{"formula": "NbSnS4", "sg": "P-3m1", "case": "Sb substituting for S (next to 3 Nb), 25% Sb", "xc": "LAK", "electronic density of states near the Fermi level (within about 0.4 eV) [states/eV per atom]": 0.322}